DFT results

TASK on r²SCAN geometries gives MgZnO2 (Pmc21) with Nb on 3.12% of the Mg sites (6.6×10²⁰ cm⁻³) (ordered alloy, periodic array of neutral dopants, at the undoped r2SCAN lattice, no spin-orbit coupling) (remark: not checked against measurements) a centroid of the minority-spin Nb d resonance in the conduction band, measured from the valence band maximum of 6.32 eV, an onset of the minority-spin Nb d-derived conduction-band states above the VBM of 6.02 eV, a top of the minority-spin Nb d-derived conduction-band states, measured from the valence band maximum of 6.88 eV, an electron occupancy of the spin-down (minority) Nb d level in the conduction band of 0.0 % and a percentage of the minority-spin Nb d level in the conduction band residing on the Nb atom of 62 %.